DFT results

We ran r²SCAN on the (-301) TB in β-Ga2O3 and found that its radius of the largest empty sphere, measured to the nearest atom center is 2.39 angstrom.
We ran r²SCAN on the asymmetric 50.1° grain boundary (2 -3 0)/(-2 8 -7) (Σ39) in L12 Al3Sc and found that its largest void radius, taken to atomic centers with no atomic radius subtracted is 2.41 angstrom.
We ran r²SCAN on the Σ5 (001) twist grain boundary in fcc Au and found that its radius of the largest empty sphere, measured to the nearest atom center is 2.16 angstrom.
We ran r²SCAN on the Σ83 (119)[1-10] symmetric tilt grain boundary in rock-salt HfN (remark: may depend on the cell's size) and found that its radius of the largest empty sphere, measured to the nearest atom center is 2.33 angstrom.
When an hcp Ru bicrystal interface, asymmetric 77° grain boundary, plane pair (9 -5 -4 -3)/(-3 8 -5 -7) is calculated with r²SCAN, the largest void radius, taken to atomic centers with no atomic radius subtracted is 2.13 angstrom.
We ran r²SCAN on the Σ67 (337)[1-10] symmetric tilt grain boundary in diamond-cubic C (remark: a lower structure may exist) and found that its radius of the largest empty sphere, measured to the nearest atom center is 2.06 angstrom.
When asymmetric Σ3 (441)/(225) tilt boundary about [1-10] in face-centred cubic rhodium is calculated with r²SCAN, the radius of the largest empty sphere, measured to the nearest atom center is 2.04 angstrom.
We ran r²SCAN on the asymmetric 61.9° grain boundary (1 -5 5)/(-7 -1 1) (Σ17) in fcc Ir and found that its largest void radius, taken to atomic centers with no atomic radius subtracted is 2.19 angstrom.
We ran r²SCAN on symmetric [1-100] tilt GB on the (11-23) plane in hcp Os and found that its radius of the largest empty sphere, measured to the nearest atom center is 2.10 angstrom.
We ran r²SCAN on the Σ37 (610)[001] symmetric tilt grain boundary in diamond-cubic Si and found that its radius of the largest empty sphere, measured to the nearest atom center is 2.78 angstrom.
When the Σ11 (77-1)/(-5-57)[1-10] asymmetric tilt grain boundary in diamond-cubic Ge is calculated with r²SCAN (remark: a lower structure may exist; may depend on the cell's size), the radius of the largest empty sphere, measured to the nearest atom center is 2.83 angstrom.
We ran r²SCAN on the a fault with a vector of about [0.67 -0.33 0.16], which began as the Al-rich antiphase boundary on (1 1 1) with displacement vector 1/2[1 -1 1] in CsCl-type IrAl (remark: it slid to another displacement vector as it relaxed) and found that its largest void radius, taken to atomic centers with no atomic radius subtracted is 2.11 angstrom.
When the 66° (3 -2 5)/(-4 -1 5) asymmetric grain boundary in MnP-type NiSi is calculated with r²SCAN (remark: a lower structure may exist; may depend on the cell's size), the largest void radius, taken to atomic centers with no atomic radius subtracted is 2.19 angstrom.
We ran r²SCAN on the Σ13[-111](431) symmetrical tilt grain boundary in body-centered cubic niobium (remark: may depend on the cell's size) and found that its radius of the largest empty sphere, measured to the nearest atom center is 2.06 angstrom.
When the a fault with a vector of about [0.66 -0.34 0.19], which began as the Al-rich antiphase boundary on (1 1 1) with displacement vector 1/2[1 -1 1] in CsCl-type RhAl is calculated with r²SCAN (remark: it slid to another displacement vector as it relaxed), the largest void radius, taken to atomic centers with no atomic radius subtracted is 2.07 angstrom.
We ran r²SCAN on the Σ55 (9-52)[11-2] symmetric tilt grain boundary in bcc Mo and found that its radius of the largest empty sphere, measured to the nearest atom center is 2.19 angstrom.
When the Σ51 (117)[1-10] symmetric tilt grain boundary in CsCl-type RuAl is calculated with r²SCAN, the radius of the largest empty sphere, measured to the nearest atom center is 2.03 angstrom.
We ran r²SCAN on the Σ11 (110) twist grain boundary in fcc Al and found that its radius of the largest empty sphere, measured to the nearest atom center is 2.17 angstrom.
When the (323) twin boundary in C11b WSi2 is calculated with r²SCAN, the radius of the largest empty sphere, measured to the nearest atom center is 2.08 angstrom.
We ran r²SCAN on the (433) twin grain boundary in C11b MoSi2 and found that its radius of the largest empty sphere, measured to the nearest atom center is 2.04 angstrom.
We ran r²SCAN on the Σ17 (530)[001] symmetric tilt grain boundary in β-Sn (remark: r2SCAN puts another bulk phase lower; may depend on the cell's size; the boundary is a wide layer) and found that its radius of the largest empty sphere, measured to the nearest atom center is 2.59 angstrom.
We ran r²SCAN on the asymmetric 33.6° grain boundary (-2 -13 5)/(-3 -3 2) (Σ33) in CsCl-type OsAl and found that its largest void radius, taken to atomic centers with no atomic radius subtracted is 2.06 angstrom.
We ran r²SCAN on the (21-33) twin boundary of hexagonal close-packed Hf (remark: may depend on the cell's size) and found that its radius of the largest empty sphere, measured to the nearest atom center is 2.39 angstrom.
We ran r²SCAN on the asymmetric 21.8° grain boundary (1 -5 3)/(1 -17 5) (Σ21) in bcc W and found that its largest void radius, taken to atomic centers with no atomic radius subtracted is 2.22 angstrom.